DFT (PBEsol) run on antipolar Pbca-HfO₂ with 12.5% of the host cations replaced by lanthanum and 3.12% of the oxygen sites left vacant to compensate, epitaxial constraint: polar phase (001), biaxial strain -2%, orientation of lowest energy for this phase, 1 SQS, Hf₂₈La₄O₆₂ (remark: not checked against measurements) finished: shortest edge of the pseudocubic cell = 4.989 Å, middle edge of the pseudocubic cell = 5.156 Å, longest edge of the pseudocubic cell = 5.292 Å
r2SCAN meta-GGA run on Si2CN4 (Aea2), interstitial Cl (remark: this charge state isn't settled) finished: distance from the Cl atom to its nearest neighbour, C (charge -3) = 1.91 Å
harmonic transition-state theory on rev-vdW-DF2 run on the reaction Ir(CH3C(O)CHC(CH2)O)(CO)2* → Ir(CO)2* + CH3C(O)CHC(CH2)O* on Ir(100) (remark: this method missed its lab check on barriers; no saddle was found on the path) finished: log10 of the forward rate constant in s⁻¹ (200 °C) = 8.3, log10 of the forward rate constant in s⁻¹ (300 °C) = 9.3, log10 of the forward rate constant in s⁻¹ (400 °C) = 10.0, log10 of the backward rate constant in s⁻¹ (300 °C, per site at unit coverages) = 7.2
RPBE-D3//r2SCAN+rVV10 run on NF3 adsorbed on bare rutile SnO2(110), coverage 0.78 per nm², intact (remark: not checked against measurements; depends on the slab's thickness; at best metastable, as a reacted form is lower in r2SCAN+rVV10) finished: adsorption energy (negative if bound) = -0.20 eV
r2SCAN on HSE06 geometries run on corundum (Al₂O₃), V_Al-Zn_Al associate, charge -2, spin 1, about C1 symmetry, nucleus: Al with 6 O at 1.80 to 2.06 Å, 1.87 Å from the atom with the most spin (remark: the isotropic part lacks core polarization) finished: isotropic ²⁷Al hyperfine coupling a = -9.35 MHz, axial ²⁷Al hyperfine coupling b (A∥ = a + 2b) = 0.44 MHz
RPBE on r2SCAN geometries run on monolayer WSe₂, one impact of a neutral 35 eV Ar atom, 0 K slab, normal-incidence trajectory whose line lies 0.51 Å from Se at the top and 1.48 Å from W 1.7 Å under the top, taken at the projectile's force maximum (remark: not checked against measurements; one trajectory, not a mean) finished: potential energy (relative to the slab at rest and the projectile far away) = 21.95 eV
rev-vdW-DF2 run on CH₃OH(ads) on Ru(0001) with an initial acetylacetonate coverage of 2.5 per nm², 1.59 nm² cell, acac: acetylacetonate finished: net Bader charge on the adsorbate = 0.05 e, work function change on adsorption = -0.11 eV, highest harmonic wavenumber of the adsorbate = 3131 cm-1
DFT-LDA run on perovskite BaTiO₃ with 1 Ba replaced by Cd in a supercell of 8 formula units, stress-free, space group Amm2, pseudocubic axes a ≤ b ≤ c, single domain at 0 K and fixed strain (remark: the same calculation in r2SCAN+rVV10 missed its lab check; a very soft mode makes the permittivity uncertain along one axis; functionals disagree over twofold along one direction; functionals give different space groups; the cell is polar, so this may be a frozen ferroelectric's response; one mode may be slightly unstable) finished: mean static permittivity = 217, static permittivity along a = 520, static permittivity along b = 65.0, static permittivity along c = 65.0
r2SCAN meta-GGA run on a-InGaZnO (In:Ga:Zn = 5:1:6), Zn atom (bonded to 5 O; 3.87 Å from the defect) at interstitial H (charge +1; as a hydroxyl; nearest metals Zn at 2.2 Å, In at 2.5 Å, Zn at 2.5 Å, In at 2.5 Å and In at 2.6 Å) (remark: such values missed their lab check; a learned potential made the glass; the sign means little, as η is near 1) finished: quadrupole coupling C_Q of ⁶⁷Zn = -19.7 MHz, field-gradient asymmetry η = 0.92
r2SCAN meta-GGA run on Ga,V co-doped antipolar orthorhombic Pbca ZrO₂ with 9.38% Ga and 9.38% V on the cation sites, fully relaxed, single Zr₂₆Ga₃V₃O₆₄ SQS (remark: not checked against measurements) finished: calculated band gap (counting any defect levels) = 2.19 eV
BEEF-vdW on rev-vdW-DF2 geometries run on bare AlN(10-10), ordered monolayer of the carboxylic acid C12H22O2 (R-COOH → RCOO* + H*, R = undec-10-enyl, H* on a surface anion), 3.24 molecules per nm², 1 per cell (remark: this kind of calculation missed its lab check; such changes were mostly too negative) finished: change in work function on coating (the step in the vacuum level, with no band bending) = -1.18 eV
HSE06 ΔSCF run on nitrided 4H-SiC/SiO₂ stack with (0001) and (000-1) interfaces, Si atom (bonded to 4 O at 1.59 to 1.68 Å; 2.5 Å from the defect's centre; 3.0 Å into the amorphous SiO2 from the interface at the C face (000-1) of 4H-SiC) at an O vacancy (charge +2; 5.4 Å into the amorphous SiO2 from the interface at the C face (000-1) of 4H-SiC) in a stack (remark: atoms' shifts narrowly missed their lab check; one small model of the interface; not converged with the cell's size; the frozen core made Si's shifts 12% too large in test molecules) finished: core-level Si 2p binding-energy shift (relative to the same atom without the defect) = 0.30 eV
DD-r2SCAN run on diamond-cubic Ge (Fd-3m), P on Ge's site next to a vacancy of Ge, net spin 1 μB at charge -2 and 0 μB at charge -3 (remark: less sure for a partly filled level; such values missed their lab check) finished: emission width at 0 K (hole capture at charge -3) = 0.05 eV
r2SCAN meta-GGA run on a-InGaZnO (In:Ga:Zn = 4:1:1), In atom (neighbours O at 2.13, 2.13, 2.18, 2.21 and 2.23 Å; H at 1.86 Å; nearest metal Ga at 3.13 Å; 1.86 Å from the defect) at an O vacancy with one H 4.1 Å away (charge -1; as H on metal; the missing O was bonded to 3 In and 1 Ga; the metals nearest to the vacant site are In at 1.6 Å, In at 1.7 Å, In at 2.5 Å, In at 3.3 Å and In at 3.4 Å) (remark: such values missed their lab check, which had only other elements; a learned potential made the glass; it may ionize in a larger cell; metals trap two of the electrons, and in HSE06 such forms are almost never as stable as charge +1; the sign means little, as η is near 1) finished: quadrupole coupling C_Q of ¹¹⁵In = -113 MHz, field-gradient asymmetry η = 0.94
HSE06 hybrid DFT run on HfZrO4 (P21), Li on Zr's site, an ordered alloy finished: highest stable charge = 2 e, lowest stable charge = -3 e
PBEsol on HSE06 geometries run on monoclinic HfO2 (P21/c), F on O's site next to Y on Hf's site, charge -1, spin 1/2, on the O site with 3 Hf at a mean 2.08 Å, about C1 symmetry, nucleus: Hf with 7 O at 2.05 to 2.24 Å, 3.37 Å from the atom with the most spin finished: net spin on the atom (in its Voronoi cell) = 0.037 electrons
r2SCAN meta-GGA run on amorphous form of In₂O₃, In atom (bonded to 6 O; 3.85 Å from the defect) at an O vacancy holding one H (charge +1; as H on metal; the missing O was bonded to 4 In; nearest metals In at 1.9 Å, In at 2.2 Å, In at 2.2 Å, In at 2.7 Å and In at 3.4 Å) (remark: such values missed their lab check, which had only other elements; a learned potential made the glass) finished: quadrupole coupling C_Q of ¹¹⁵In = 180 MHz, field-gradient asymmetry η = 0.72
PBE0-D3(BJ)/SMD//B3LYP-D4 with no outer waters and a literature proton hydration energy run on aqueous equilibrium [Ce(C2HO4)(H2O)8]³⁺ ⇌ [Ce(C2O4)(H2O)6]²⁺ + 2 H2O + H⁺, ligand, in any protonation state: oxalate (remark: the same calculation in ωB97M-V/SMD missed its lab check; the method's mean absolute error on like measurements is 4.1 log units) finished: pKa at 25 °C = -12.6
PBEsol (partly with r2SCAN force constants) + T-matrix and Boltzmann transport run on 3C-SiC (#216), point defect Ga_C, charge state +1, 2 unpaired electrons, free-carrier scattering neglected, defect concentration 1 × 10²⁰ cm⁻³ (remark: the same calculation in r2SCAN missed its lab check on dopants that give free carriers; leaves out scattering by the defect's spin or reorientation; may not be converged in the phonon mesh; rough, as its electronic state depends on the k-points; sensitive to a small gap between the defect's levels) finished: lattice thermal conductivity at 300 K (with only the defect's mass change) = 226 W/(m K)
HSE06 ΔSCF on r2SCAN+rVV10 geometries run on hydroxyl-covered monoclinic ZrO₂(1̄11) with a bridging OH density of 4.5 × 10¹⁴ cm⁻², N atom (in C4H13N2Si; bonded to 2 C and Si, and to Zr of the surface) of the adsorbed product of the step O-H* + SiH(NMe2)3 → O-SiH(NMe2)2* + HNMe2, 0.75 nm⁻² coverage (remark: not checked against measurements; the product may have lower forms) finished: core-level N 1s binding-energy shift (relative to N bonded to 2 C and Si in gaseous SiH(NMe2)3) = 0.08 eV
r2SCAN-D4/SMD//B3LYP-D4 run on aqueous cleavage of the Si-Si bond of SiH(OSiH3)2-SiH3 (a cluster model of silicon's native oxide) by acid hydrolysis with H3O⁺, 3 additional explicit waters, etchant concentration 1 mol/L, direct mechanism with no adduct formation, alternative to the lowest-energy path located (remark: this method missed its lab check; probably too high, as the hydronium must stay beside the bond) finished: Gibbs energy barrier at 25 °C (largest rise from the reactants or any minimum reached first) = 156.4 kJ/mol
r2SCAN meta-GGA run on F-43m BP with [Ge_P] = 2.7×10²¹ cm⁻³ (6.25% of P sites), neutral dopants arranged periodically, fixed undoped r2SCAN cell, without spin-orbit interaction (remark: not checked against measurements) finished: dopant scattering potential for holes (rms matrix element times cell volume, between states 0.98 Å⁻¹ apart and 0.48 eV from the band edge) = 94 eV Å³
PBEsol ΔSCF on r2SCAN+rVV10 geometries run on bare Co(0001), O atom (bonded to Mo, and to 3 Co of the surface) of intact adsorbed MoOCl4, coverage 1.19 per nm² (remark: its lab check passed, but had no case like this; at best metastable, as a reacted form is lower) finished: core-level O 1s binding energy (from the Fermi level, calibrated to one measured line) = 530.92 eV
r2SCAN meta-GGA run on ZrSi₂ (#63), vacancy-mediated migration of indium, substitutional on the Si site, bound to V_Si, lattice parameters c < a < b (remark: not checked against measurements) finished: solute-vacancy binding energy (positive if they attract) = -0.07 eV